Calculated properties

formula, symmetry, case, observed, functional, remark, result
In2BAs3, Imm2, "(100) surface, 7.8 Å film", -, PBEsol, -, electron affinity χ 4.3 eV
TlIn₂P₃, P3m1, "(112̄0) face, 4.2 Å thick layer", -, HSEsol, -, valence band maximum below the vacuum level 5.7 eV
AuBr, P4₂/ncm, -, -, vdW-DF-cx, -, CBM effective mass 0.69 m_0
WS₂, -, nanosheet, -, PBEsol, -, valence band maximum below the vacuum level 5.7 eV
InScN₂, Cm, "C_N center (site 2 of 6), 1 in every 18 substituted", -, r2SCAN+D3(BJ)-ATM, -, total magnetization of the cell 1 μB; highest spin magnetic moment among all atomic sites 0.501 μB
WMoS₂Se₂, P6̄m2, "neutral V_W center, 24-site supercell", -, LDA, -, highest spin magnetic moment among all atomic sites 0.000 μB
InAlO₃, P6₃/mmc, "neutral V_In center, 30-site supercell", -, PBEsol, -, mean radial shift ⟨Δr⟩ of the defect's first neighbours (negative if inward) 0.233 Å; largest displacement magnitude among host-lattice atoms 0.234 Å
Mg₃Zn₃S₅Se, P3m1, "Au_Zn center (site 3 of 3), 1 in every 9 substituted", -, PBEsol, -, substitution energy 2.3 eV
MgCdZnO3, P-3m1, -, -, mBJ, -, computed max. energy gap near EF 2.107 eV; computed electronic gap between occupied and empty levels 2.107 eV
HfZrSnSe6, P3m1, -, -, PBE+D3(BJ), -, unit-cell edge length a 3.765 Å; c 18.16 Å
PbTiCl₆, R3, "nanosheet, number of layers: 2", -, LDA, "doubtful: the cells may differ in a second way, such as a distortion that only some of them made, so their differences needn't come from the stated change", valence band maximum below the vacuum level 7.7 eV
SnGeSi, P3m1, "In_Ge center (next to 1 Ge and 3 Sn), 1 in every 8 substituted", -, PBE+D3(BJ), -, substitution energy 0.7 eV
Ga₅PAs₄, Cm, "neutral P_As center (site 2 of 4), 30-site supercell", "undoped GaP0.2As0.8 (alloy, F-43m): band gap = 1.65 eV (300 K, direct, electroreflectance)", HSE06@PBE, -, computed max. energy gap near EF 1.501 eV; computed electronic gap between occupied and empty levels 1.501 eV
Ga₂AlPAs₂, I4̄m2, "(100) face, 7.9 Å thick layer", -, r2SCAN, -, computed lowest direct bandgap 1.875 eV
L10 PdPt, P4/mmm, "(110) surface, 17.5 Å film", -, rev-vdW-DF2, -, DOS within ~0.2 eV of EF 1.889 states/eV per atom
Ta₂WMoN₄, Cm, "(010) face, 7.6 Å thick layer", -, r2SCAN, -, computed E_gap 0.0 eV
Si₆Sn₅Ge, P31m, -, -, PBE, doubtful: it includes the strain energy of another functional's geometry, E_form 0.1 eV atom⁻¹
BaMg2PbSb, Pmm2, -, -, PET-OMat-S (machine-learned potential), -, E_form -0.5 eV atom⁻¹
MgAl, R3̄m, -, -, PET-OMAD-S (machine-learned potential), -, E_form 0.0 eV atom⁻¹
InGaSb2, Pmn21, "(100) surface, 4.5 Å film", "bulk Ga0.5In0.5Sb (alloy, F-43m): band gap = 0.43 eV", r2SCAN, -, computed lowest direct bandgap 1.473 eV
CdO, F4̄3m, "(110) face, 7.1 Å thick layer", bulk CdO (Fm-3m): optical gap = 2.2 eV, HSE06, -, computed E_gap 1.7 eV
alpha-PbF₂, Pnma, "(010) face, 3.9 Å thick layer", "bulk PbF2 (CaF2 type, Fm-3m): band gap = 5.0 eV (approximate)", PBE0@PBE, -, computed E_gap 6.6 eV
ScInAl₂N₄, P3m1, "neutral V_Sc center, 32-site supercell", -, SCAN, -, computed max. energy gap near EF 0.940 eV; computed electronic gap between occupied and empty levels 0.139 eV
chalcopyrite BeSiAs₂, -, "(110) face, 3.8 Å thick layer", -, r2SCAN, -, average nearest-neighbor distance ⟨dNN⟩ 2.222 Å; vertical distance between the film's topmost and bottommost nuclei 2.423 Å; shortest nearest-neighbor distance 2.184 Å
BN, P6̄m2, "nanosheet, number of layers: 3", "BN (cubic, F-43m): electron affinity = -0.3 eV", SCAN, -, electron affinity χ 1.1 eV
Ti₃VO₈, Cmmm, "neutral Vac_O center (site 2 of 3), 24-site supercell", -, r2SCAN, "doubtful: the average over energy may be far from the value at the Fermi level itself, and can even change the other way", near-EF spin polarization 75.79 %
Hf₂ZrS₄Te₂, C2/m, "nanosheet, number of layers: 2", -, revPBE, -, electron affinity χ 4.9 eV
NiAgCu₂, P2₁/m, "(010) face, 5.3 Å thick layer", -, r2SCAN+rVV10, doubtful, DOS within ~0.2 eV of EF 0.519 states/eV per atom
zinc-blende AlP, F-43m, "(110) surface, 11.6 Å film", -, r2SCAN0, -, valence band maximum below the vacuum level 6.8 eV
NbMoSSe₃, P3m1, "Cl_S center (next to 3 Nb), 1 in every 6 substituted", -, PBE+D3(BJ), -, DOS within ~0.4 eV of EF 0.343 states/eV per atom
GaBNSb, R3m, "zinc substituting for boron, 1 in 7", -, PET-OMat-S (machine-learned potential), doubtful: it includes the strain energy of another functional's geometry, substitution energy 0.9 eV
HfTiN2, P-6m2, "(11-20) surface, 7.5 Å film", -, LDA, -, DOS within ~0.2 eV of EF 0.610 states/eV per atom